r²SCAN+U shifted to the HSE06 gap run on NbTiCoO₆ (#102) finished: refractive index at 589 nm (across c) = 2.54, refractive index at 589 nm (along c) = 2.72